Computed values

compound & space group & functional & remark & directionally averaged hole effective mass (harmonic mean) [mₑ] \\
\hline
orthorhombic Al$_{2}$GaP$_{2}$Sb & Imm2, orthorhombic & MVS & - & 0.300 \\
Y3AlGeO8 & Cm & optPBE-vdW & doubtful & 2.504 \\
Zn3SeTeS & Cc & PBEsol & doubtful & 0.241 \\
trigonal Zn$_{2}$NaKAs$_{2}$ & P-3m1, trigonal & r2SCAN & - & 0.146 \\